Computed values

compound; symmetry; system; method; remark; result
SiO2 on a 4H-SiC(1-100) substrate; -; "Si atom (bonded to 2 O at 1.63 to 1.69 Å and 1 C at 2.15 Å; 2.6 Å from the defect's centre; 1.5 Å into the amorphous SiO2 from the interface) at interstitial C (charge 0; 0.9 Å into the 4H-SiC from the interface) in a stack"; HSE06 ΔSCF; "atoms' shifts narrowly missed their lab check; one small model of the interface; includes a wider rearrangement of the stack; atoms move off their sites; the frozen core made Si's shifts 12% too large in test molecules"; XPS binding-energy shift of Si 2p from the same atom's defect-free value -0.65 eV
ZrO2/SiO2 on Si(001); -; "Si atom (bonded to 1 O at 1.65 Å and 3 Si at 2.38 to 2.49 Å; 1.3 Å from the defect's centre; 0.4 Å into the Si from the Si/SiO2 interface at the channel's upper face) at an O vacancy (charge 0; 0.1 Å into the amorphous SiO2 from the Si/SiO2 interface at the channel's upper face) in a stack"; r2SCAN ΔSCF on HSE06 geometries; "atoms' shifts narrowly missed their lab check; one small model of the interface; the frozen core made Si's shifts 12% too large in test molecules"; XPS binding-energy shift of Si 2p from the same atom's defect-free value -0.65 eV
all-amorphous HfO2-on-SiO2 stack; -; "Si atom (bonded to 3 O at 1.67 to 1.70 Å and 1 Hf at 2.79 Å; 2.8 Å from the defect's centre; 0.9 Å into the amorphous SiO2 from the interface) at an O vacancy with added H (charge -1; 1.6 Å into the amorphous HfO2 from the interface) in a stack"; HSE06 ΔSCF; "atoms' shifts narrowly missed their lab check; one small model of the interface; includes a wider rearrangement of the stack; atoms move off their sites; the frozen core made Si's shifts 12% too large in test molecules"; XPS binding-energy shift of Si 2p from the same atom's defect-free value -1.73 eV
SiO2 on polar GaN surfaces; -; "Si atom (bonded to 2 O at 1.64 to 1.67 Å, 1 N at 1.79 Å and 1 Ga at 2.48 Å; 1.4 Å from the defect's centre; 1.1 Å into the amorphous SiO2 from the interface at the N face (000-1) of GaN) at an O vacancy (charge 0; 1.7 Å into the amorphous SiO2 from the interface at the N face (000-1) of GaN) in a stack"; PBEsol ΔSCF on HSE06 geometries; "atoms' shifts narrowly missed their lab check; one small model of the interface; the frozen core made Si's shifts 12% too large in test molecules"; "XPS binding-energy shift of Si 2p from the same atom's defect-free value -0.18 eV; initial-state component of the Si 2p CLS vs. the same atom in the defect-free cell 0.38 eV; final-state component of the Si 2p CLS vs. the same atom in the defect-free cell -0.56 eV"
Si4O5N2/Si(001); -; "Si atom (bonded to 3 Si at 2.37 to 2.44 Å; 3.2 Å from the defect's centre; 0.8 Å into the Si from the interface) at an O vacancy with added H (charge -1; 2.1 Å into the amorphous Si4O5N2 from the interface) in a stack"; r2SCAN ΔSCF on HSE06 geometries; "atoms' shifts narrowly missed their lab check; one small model of the interface; the frozen core made Si's shifts 12% too large in test molecules"; XPS binding-energy shift of Si 2p from the same atom's defect-free value -2.39 eV
4H-silicon carbide; P6_3mc; Si-site Be, 4H polytype, charge -2, on the Si site with 4 C at 1.89 to 1.90 Å, atom: Si with 4 C at 1.83 to 1.91 Å, 3.0 Å from the defect; r2SCAN ΔSCF; "such values missed their lab check; the frozen core may make Si's shifts 10 to 20% too large"; "Si 2p binding energy shift with respect to the corresponding site in the pristine bulk -0.97 eV; Si 2p core-level binding energy shift relative to the average over Si sites in the perfect crystal -0.95 eV; initial-state term of ΔE_B(Si 2p) (defective minus perfect crystal, same site) -0.97 eV; ΔE_B(Si 2p) due to final-state effects (vs. the same site in the pristine host) 0.00 eV"
Si3N4 on polar GaN surfaces; -; "Si atom (bonded to 4 N at 1.70 to 1.89 Å; 2.8 Å from the defect's centre; 2.2 Å into the amorphous Si3N4 from the interface at the Ga face (0001) of GaN) at an N dangling bond (backed by two Si) (charge 0; spin moment 1 μB; 3.3 Å into the amorphous Si3N4 from the interface at the Ga face (0001) of GaN) in a stack"; r2SCAN ΔSCF on HSE06 geometries; "atoms' shifts narrowly missed their lab check; one small model of the interface; the mean of any spin-split line; the frozen core made Si's shifts 12% too large in test molecules"; XPS binding-energy shift of Si 2p from the same atom's defect-free value -0.01 eV
Si3N4 on the polar faces of Al0.25Ga0.75N; -; "Si atom (bonded to 2 N at 1.81 to 1.85 Å and 2 Si at 2.25 to 2.32 Å; 1.1 Å from the defect's centre; 3.7 Å into the amorphous Si3N4 from the interface at the N face (000-1) of Al0.25Ga0.75N) at an N vacancy (charge -1; 3.7 Å into the amorphous Si3N4 from the interface at the N face (000-1) of Al0.25Ga0.75N) in a stack"; HSE06 ΔSCF; "atoms' shifts narrowly missed their lab check; one small model of the interface; the frozen core made Si's shifts 12% too large in test molecules"; XPS binding-energy shift of Si 2p from the same atom's defect-free value -1.72 eV
amorphous SiO2 on amorphous InGaZnO4 (model 2); -; "Si atom (bonded to 3 O at 1.60 to 1.63 Å and 1 N at 1.74 Å; bonded to the added N; 3.3 Å into the amorphous SiO2 from the interface) at an O vacancy with added N (charge +1; 1.6 Å into the amorphous SiO2 from the interface) in a stack"; HSE06 ΔSCF; "atoms' shifts narrowly missed their lab check; one small model of the interface; the frozen core made Si's shifts 12% too large in test molecules"; XPS binding-energy shift of Si 2p from the same atom's defect-free value 1.10 eV
Si2N2O on Si(001); -; "Si atom (bonded to 2 O at 1.59 to 1.60 Å and 2 N at 1.65 to 1.83 Å; 2.8 Å from the defect's centre; 3.9 Å into the amorphous Si2N2O from the interface) at an O vacancy (charge +2; 2.8 Å into the amorphous Si2N2O from the interface) in a stack"; r2SCAN ΔSCF on HSE06 geometries; "atoms' shifts narrowly missed their lab check; one small model of the interface; the frozen core made Si's shifts 12% too large in test molecules"; XPS binding-energy shift of Si 2p from the same atom's defect-free value 1.00 eV
SiO2-covered Si3N4; -; "Si atom (bonded to 3 N at 1.67 to 1.70 Å and 1 Se at 2.72 Å; bonded to the added Se; 5.8 Å into the amorphous Si3N4 from the other interface) at an N dangling bond (backed by two Si) with Se in place of the N (charge +2; 5.3 Å into the amorphous Si3N4 from the interface) in a stack"; r2SCAN ΔSCF on HSE06 geometries; "atoms' shifts narrowly missed their lab check; one small model of the interface; the frozen core made Si's shifts 12% too large in test molecules"; XPS binding-energy shift of Si 2p from the same atom's defect-free value 1.36 eV
SiO2/Si(001) (model 2); -; "Si atom (bonded to 2 O at 1.61 to 1.62 Å, 1 Cl at 2.04 Å and 1 Si at 2.36 Å; bonded to the added Cl; 0.8 Å into the Si from the interface) at a regular Si-Si bond with added Cl (charge 0; spin moment 1 μB; 1.0 Å into the Si from the interface) in a stack"; r2SCAN ΔSCF on HSE06 geometries; "atoms' shifts narrowly missed their lab check; one small model of the interface; the mean of any spin-split line; the named bond stays whole, and another breaks; the frozen core made Si's shifts 12% too large in test molecules"; XPS binding-energy shift of Si 2p from the same atom's defect-free value 0.77 eV
fully strained Si0.5Ge0.5 epilayer on (001)-oriented silicon; -; "Si atom (bonded to 2 Si at 2.36 to 2.48 Å and 1 Ge at 2.39 Å; 2.1 Å from the defect's centre; 6.3 Å into the Si0.5Ge0.5 from the interface) at a Si vacancy (charge 0; 7.7 Å into the Si0.5Ge0.5 from the interface) in a stack"; PBEsol ΔSCF on HSE06 geometries; "atoms' shifts narrowly missed their lab check; one small model of the interface; the frozen core made Si's shifts 12% too large in test molecules"; "Si 2p binding energy shift referenced to the average in the interior of defect-free Si0.5Ge0.5 -0.02 eV; initial-state component of the Si 2p binding-energy shift, referenced to the average peak position inside the pristine Si0.5Ge0.5 0.37 eV; ΔE_B(Si 2p), final-state component, referred to the average line inside the Si0.5Ge0.5 in the defect-free structure -0.39 eV"
cubic boron arsenide; F-43m; defect pair of As-site Si and the H interstitial, charge 0, atom: Si with 1 H at 1.58 Å and 3 B at 1.98 to 2.00 Å, part of the defect; HSE06 ΔSCF on r2SCAN geometries; "such values missed their lab check; one k-point can split like atoms by about 0.3 eV; the frozen core may make Si's shifts 10 to 20% too large"; Si 2p binding energy minus that of silicon substituting for boron in charge state +1 -0.95 eV
(100)-oriented orthorhombic Hf0.5Zr0.5O2 on amorphous SiO2; -; "Si atom (bonded to 1 H at 1.57 Å, 2 O at 1.61 to 1.67 Å and 1 Zr at 2.83 Å; bonded to the added H; 0.2 Å into the amorphous SiO2 from the interface) at an O vacancy with added H (charge -1; 0.3 Å into the amorphous SiO2 from the interface) in a stack"; HSE06 ΔSCF; "atoms' shifts narrowly missed their lab check; one small model of the interface; the alloy is an ordered stand-in; atoms move off their sites; the frozen core made Si's shifts 12% too large in test molecules"; XPS binding-energy shift of Si 2p from the same atom's defect-free value -2.24 eV
SiO2 on Si0.5Ge0.5(001) strained to Si; -; "Si atom (bonded to 3 O at 1.63 to 1.65 Å and 1 Si at 2.41 Å; 1.5 Å from the defect's centre; 1.3 Å into the amorphous SiO2 from the interface) at an O vacancy (charge 0; 2.7 Å into the amorphous SiO2 from the interface) in a stack"; r2SCAN ΔSCF on HSE06 geometries; "atoms' shifts narrowly missed their lab check; one small model of the interface; the alloy is an ordered stand-in; the frozen core made Si's shifts 12% too large in test molecules; includes this model's interface dipole"; Si 2p binding energy shift referenced to the average in the interior of defect-free Si0.5Ge0.5 3.16 eV